uncovered (111) face of rhodium, surface Rh atom (bonded to 9 Rh, and to Cl of the adsorbate; level with the adsorbate-free surface's top heavy atom; one of 6 alike) beside reacted WCl6 (split into Cl5W (on Rh) and Cl (on Rh)), coverage 1.01 per nm² / RPBE ΔSCF on r2SCAN+rVV10 geometries (remark: its lab check passed, but had no case like this; other products may be lower) / Rh 3d5/2 core-electron binding energy (CEBE) from EF on a scale anchored to one measured line: 306.88 eV / Rh 3d5/2 core-level shift with respect to the substrate line: -0.34 eV